DFT results

* gas-phase dissociative electron attachment e⁻ + SbH2(OEt) → SbH2 + OEt⁻: r2SCAN-D4//ωB97X-D3(BJ) (remark: not checked against measurements) thermochemical threshold at 0 K 1.00 eV
* aqueous-phase [Ge(H2PO4)(OH)3(H2O)], trigonal bipyramidal, singlet, ligand bound by 1 phosphoryl O, protonated at phosphoryl O ×2; ligand, in any protonation state: phosphate: ωB97M-V/SMD//B3LYP-D4 with no outer waters intrinsic atomic orbital partial charge on germanium 1.76 e, IAO-derived net charge of bound H2PO4 -0.68 e, average IAO charge per hydroxide ligand -0.44 e, IAO fragment charge of coordinated H2O 0.23 e, IAO charge on the most positive H 0.450 e
* electron-induced dipolar dissociation of gaseous Ta(SH)4 into Ta(SH)3⁺ and SH⁻: PBE0-D3(BJ)//ωB97X-D3(BJ) (remark: not checked against measurements) thermochemical threshold at 0 K 8.62 eV
* TaCl2⁻ formation by electron attachment to gas-phase TaHCl2 with loss of a neutral hydrogen atom: ωB97M-V//ωB97X-D3(BJ) (remark: not checked against measurements; a ground state's spin is unsure) thermochemical threshold at 0 K 1.45 eV
* Zr-alloyed RP Sr3Ti2O7 (2 Ti → Zr per 2 f.u.), lowest arrangement found, stress-free, space group P21, the ideal Ruddlesden-Popper cell's axes a ≤ b, single domain at 0 K and fixed strain: LDA (remark: the same calculation in r2SCAN+rVV10 missed its lab check; functionals disagree on whether it's polar; the cell is polar, so this may be a frozen ferroelectric's response) large-signal ε_r (E ∥ b, ±1 MV/cm) 61.5, induced polarization along b at 1 MV/cm (stiffer sense) 4.97 μC cm⁻², energy-storage density W at E = 1 MV/cm (E ∥ b, stiffer polarity) 2.43 J/cm³, P(1 MV/cm) − P(0) along the softer sense of b 5.74 μC cm⁻², stored energy density ∫E dP from 0 to 1 MV/cm along b, on the softer side of the P–E curve 2.88 J/cm³
* diamond cubic Si (Fd-3m), As substitutional neighboring a F interstitial defect, charge +1, spin 1/2, about Cs symmetry, nucleus: Si with 4 Si at 2.35 to 2.36 Å, 4.4 Å from the atom with the most spin: PBEsol on HSE06 geometries (remark: this charge is never the stable one; probably depends on the cell's size) local spin population from Voronoi analysis 0.004 electrons
* tetragonal (P42/nmc) Hf0.5Zr0.5O2 with N on 3.12% of the anion sites and compensating vacancies on 1.56% of the O sites, stress-free, one quasi-random Hf16Zr16O61N2 cell: r2SCAN+rVV10 average volume per cation 33.24 Å^3
* O vacancy close to the interface between SiO2 and the underlying Si3N4, distance to interface 2 = 0.4 Å, in a-Si3N4, Si coordination number 2: r2SCAN (remark: one site in one model; the same calculation in HSE06 missed its lab check) effective Hubbard correlation energy U of the defect at charge +1 -0.77 eV
* perovskite SrTiO3 with 1 La for Sr and 1 Al for Ti in 4 formula units, lowest arrangement found, (110) film at +2% biaxial strain, space group P1, pseudocubic axes a ≤ b: LDA (remark: not checked against measurements; functionals disagree on how polar it is; for one orientation of the dopants; the cell is polar, so this may be a frozen ferroelectric's response; omits the quantum motion that keeps real SrTiO3 non-polar; includes local shifts around the defects) P_ion (formal charges) 3.5 μC cm⁻²
* S in place of Ni at the Σ = 9 (221) symmetric tilt grain boundary (tilt axis [1-10]) in CsCl-type NiAl, one impurity atom per 0.74 nm²: PBEsol (remark: not checked against measurements) segregation energy at the most stable site, relative to a substitutional site in bulk NiAl (negative = favorable segregation) -1.06 eV
* the gas-phase protolysis Ru(EtCp)(dmpd) + HCl → Ru(dmpd)Cl + EtCpH, EtCpH: 1-ethylcyclopentadiene, dmpd: 2,4-dimethylpentadienyl: PW6B95-D3(BJ)//ωB97X-D3(BJ) (remark: the same calculation in ωB97M-V missed its lab check on transition metals' reaction enthalpies) ΔH of reaction at 298 K 147.3 kJ mol⁻¹
* gas-phase reaction IrF6 + HCl → IrClF5 + HF: ωB97X-D3(BJ) d(Ir–Cl) of the new bond in the first product 2.19 Å, MBO(Ir–Cl) for the new bond in the first product 1.17, Hirshfeld partial charge on the Ir atom of the first product 0.78 e, H-F bond length in the second product (bond formed by the reaction) 0.93 Å, Mayer bond order of the new H-F bond in the second product 0.97
* hexagonal La2O3, N interstitial defect, dopant-favourable growth limit, μ_N − μ_N(elemental) = -1.03 eV: r2SCAN with HSE06 band edges (remark: a lower state may be missing; the guest may have taken a host atom's site; not checked against measurements) charge-state -3 formation energy (E_F at the VB maximum) 13.38 eV
* gaseous Sc(NH2), name: amidoscandium: ωB97M-V//ωB97X-D3(BJ) (remark: not a one-electron transition, so may not be a spectrum's first strong band) Sc 4s character of the orbital vacated on vertical ionization 75 %, Sc 3d character of the orbital vacated on vertical ionization 16 %, vacated-MO fraction outside the free atoms' occupied AO shells (vertical ionization) 8 %, √⟨r²⟩ of the orbital emptied upon vertical ionization 1.9 Å
* a-SiO2 with a surface OH coverage of 4.1 per nm², reaction O-H* + RuO4 → O-RuO3(OH)* at a full inhibitor layer of (dimethylamino)trimethylsilane (bound by SiMe3(NMe2) + H* → SiC3H9* + C2H7N; 2.8 per nm²), less one molecule per cell,, 1.45 nm² slab cell, gas phase at 10 Pa: transition-state theory on rev-vdW-DF2//r2SCAN+rVV10 (remark: not checked against measurements; one patch of a glass that a learned potential made; the slab has a lower form; with estimated vibrations) log10[k(250 °C)/s⁻¹] for the adsorbed precursor state reacting -1.4
* SiH2(NHtBu)2 adsorbed on bare monoclinic HfO2(-111), coverage 0.76 per nm², reacted: split into SiC4H12N (on Hf and O) and C4H10N (on Hf), 1 Si-N bond opened: r2SCAN+rVV10 (remark: not checked against measurements; other products may be lower) reactive adsorption energy relative to the gas-phase molecule (negative = exothermic) -2.69 eV